According to HSE06 hybrid DFT, the (11-20) surface of Sr2AgO2Br in R-3m (6.0 Å film) has a theoretical smallest direct gap of 3.144 eV.